Calculated properties

We ran HSE06 on CsScO2 (I-42d) and found that its calculated direct band gap is 5.23 eV and its bandgap calculated with spin–orbit coupling (SOC) is 5.22 eV. When triclinic C$_{24}$H$_{24}$Cu$_2$N$_6$O$_{12}$ (P$\bar{1}$) is calculated with HSE06, the calculated direct band gap is 3.93 eV. We ran r2SCAN+rVV10 on rhombohedral Hg$_2$SnBr$_2$ (R$\bar{3}$m) and found that its calculated direct band gap is 1.16 eV and its bandgap calculated with spin–orbit coupling (SOC) is 1.10 eV. When rhombohedral SrMgSe$_2$ (R$\bar{3}$m) is calculated with HSE06, the calculated direct band gap is 3.27 eV and the bandgap calculated with spin–orbit coupling (SOC) is 3.10 eV. We ran HSE06 on monoclinic U$_2$TaS$_6$ (P2$_1$/c) and found that its calculated direct band gap is 0.74 eV. We ran r2SCAN+U on ThPaV2O8 (I-4) and found that its calculated direct band gap is 0.88 eV and its bandgap calculated with spin–orbit coupling (SOC) is 0.74 eV. When monoclinic YP$_5$ (P2$_1$/m) is calculated with GW (G₀W₀@r2SCAN), the calculated direct band gap is 1.38 eV, the spectral weight of the quasiparticle peak at the VBM is 0.76, the quasi-particle pole strength at the conduction band bottom is 0.78, the bandgap calculated with spin–orbit coupling (SOC) is 0.78 eV and the calculated lowest direct bandgap including spin-orbit interaction is 1.38 eV. When monoclinic Fe$_5$O$_3$F$_7$ (C2) is calculated with HSE06, the calculated direct band gap is 1.40 eV. When Cs4H2BrCl (P2/m) is calculated with HSE06, the calculated direct band gap is 4.12 eV and the bandgap calculated with spin–orbit coupling (SOC) is 4.07 eV. When triclinic C$_{13}$H$_{12}$N$_2$O$_3$ (P$\bar{1}$) is calculated with HSE06, the calculated direct band gap is 4.12 eV and the bandgap calculated with spin–orbit coupling (SOC) is 4.02 eV. When cubic Al$_4$GeS$_4$ (Pa$\bar{3}$) is calculated with HSE06, the calculated direct band gap is 3.62 eV and the bandgap calculated with spin–orbit coupling (SOC) is 3.52 eV. We ran HSE06 on monoclinic Ca$_4$AsTe$_2$Cl (P2/m) and found that its calculated direct band gap is 1.70 eV, its bandgap calculated with spin–orbit coupling (SOC) is 1.55 eV and its calculated lowest direct bandgap including spin-orbit interaction is 1.55 eV.